First-principles data

With PBEsol ΔSCF on HSE06 geometries, we obtain for an N atom (bonded to 2 Al at 1.83 to 2.02 Å and 2 Ga at 1.90 Å; 4.6 Å from the defect's centre; 1.3 Å into the Al0.25Ga0.75N from the interface at the N face (000-1) of Al0.25Ga0.75N) at an N vacancy (charge 0; spin moment 1 μB; 5.8 Å into the Al0.25Ga0.75N from the interface at the N face (000-1) of Al0.25Ga0.75N) in a stack of Si₃N₄ on polar-face Al₀.₂₅Ga₀.₇₅N (remark: atoms' shifts narrowly missed their lab check; one small model of the interface) an initial-state term of ΔE_B(N 1s) relative to the same atom in the defect-free model of 0.69 eV and a final-state contribution to the N 1s core-level shift relative to the same atom without the defect of 0.12 eV. Calculations on an N atom (bonded to N and O) of intact adsorbed N2O on bare GaN (101̄0) substrate (surface coverage 1.01 nm⁻²) with r2SCAN ΔSCF on r2SCAN+rVV10 geometries (remark: its lab check passed, but had no case like this) yield an initial-state contribution to the N 1s core-level shift relative to the substrate peak of 2.40 eV. With r2SCAN ΔSCF on r2SCAN+rVV10 geometries, we obtain for an N atom (in C8H24N4Ta; bonded to 2 C and Ta; accepting an H bond from N; one of 4 alike) of the adsorbed product of the step N-H* + Ta(NMe2)5 → N-Ta(NMe2)4* + HNMe2 on TiN(111) with a complete NH monolayer at the would-be N positions (surface coverage 1.08 nm⁻²) (remark: not checked against measurements; an idealized termination; the product may have lower forms) an initial-state part of the N 1s shift (relative to N bonded to 2 C and Ta in gaseous Ta(NMe2)5, a mean over 5 such atoms, after adding the adsorbate-free surface's work function) of -0.67 eV. With PBEsol ΔSCF on HSE06 geometries, we obtain for an N atom (bonded to 3 Si at 1.71 to 1.78 Å; 4.8 Å from the defect's centre; 5.3 Å into the amorphous Si3N4 from the interface at the N face (000-1) of GaN) at an N vacancy (charge 0; spin moment 1 μB; 5.1 Å into the amorphous Si3N4 from the interface at the Ga face (0001) of GaN) in a stack of Si₃N₄ on polar-face GaN (remark: atoms' shifts narrowly missed their lab check; one small model of the interface; includes a wider rearrangement of the stack; atoms move off their sites; a lower structure may be missing; includes this model's interface dipole) an initial-state component of the N 1s binding-energy shift, referenced to the average peak position inside the pristine GaN of -1.00 eV and a screening part of ΔBE(N 1s) vs. avg. BE inside defect-free GaN of 0.82 eV. Calculations on an N atom (in C6H18N3Ti; bonded to 2 C and Ti; one of 2 alike) of the adsorbed product of the step Ti(NMe2)4 → Ti(NMe2)3* + NMe2* on bare GaAs (110) substrate (surface coverage 0.74 nm⁻²) with r2SCAN ΔSCF on r2SCAN+rVV10 geometries (remark: not checked against measurements; the product may have lower forms) yield an initial-state part of the N 1s shift (relative to N bonded to 2 C and Ti in gaseous Ti(NMe2)4) of 2.19 eV.